Computed values

| compound | symmetry | theory | result |
|---|---|---|---|
| Rb₂NaInICl₃ | Pm | PET-MAD-S 1.6 (machine-learned potential) | shear modulus (VRH average) 6.49 GPa; E_VRH 16.83 GPa; maximum zone-centre phonon frequency ω_max of the modelled cell 187.3 cm^-1; Hill-averaged Poisson ratio 0.296; polycrystalline longitudinal sound velocity 2.649 km/s; aggregate shear-wave velocity VS 1.426 km/s |
| NiAlF₆ | C2/m | rVV10 | shear modulus (VRH average) 32.64 GPa; E_VRH 81.06 GPa; maximum spin magnetic moment on a single atom 0.842 μ_B; Hill-averaged Poisson ratio 0.241 |
| CuPt₇Ge₂ | Cm | SevenNet-0 (machine-learned potential) | shear modulus (VRH average) 22.55 GPa; E_VRH 64.75 GPa; Hill-averaged Poisson ratio 0.436; polycrystalline longitudinal sound velocity 3.537 km/s; aggregate shear-wave velocity VS 1.191 km/s; elastic Debye temperature θD 158.6 K |
| CdHgZn4S6 | P3m1 | Stillinger-Weber (force field) | shear modulus (VRH average) 30.17 GPa; E_VRH 80.76 GPa; elastic modulus C11 131.5 GPa; elastic modulus C12 61.52 GPa; elastic modulus C13 59.02 GPa; elastic modulus C33 128.3 GPa |
| Ti₃Nb₃Ir₂ | Pmm2 | SevenNet-0 (machine-learned potential) | shear modulus (VRH average) 41.50 GPa; E_VRH 116.5 GPa; Hill-averaged Poisson ratio 0.404; polycrystalline longitudinal sound velocity 5.044 km/s; aggregate shear-wave velocity VS 2.026 km/s; elastic Debye temperature θD 268.0 K |
| Cd₂TlPN₄ | Pmn2₁ | GGA-PBEsol | shear modulus (VRH average) 54.40 GPa; E_VRH 144.3 GPa; Hill-averaged Poisson ratio 0.326; polycrystalline longitudinal sound velocity 5.191 km/s; aggregate shear-wave velocity VS 2.637 km/s; elastic Debye temperature θD 367.8 K |
| L12 Pd₃Sn | - | r²SCAN | shear modulus (VRH average) 61.69 GPa; E_VRH 164.9 GPa; elastic modulus C11 230.9 GPa; elastic modulus C12 136.5 GPa; elastic modulus C44 73.79 GPa; Hill-averaged Poisson ratio 0.336 |
| In3AlAs3Sb | Pmm2 | PET-MAD-S 1.6 (machine-learned potential) | shear modulus (VRH average) 27.16 GPa; E_VRH 69.92 GPa; Hill-averaged Poisson ratio 0.287; Vickers hardness (empirical model) 4.101 GPa; polycrystalline longitudinal sound velocity 4.159 km/s; aggregate shear-wave velocity VS 2.272 km/s |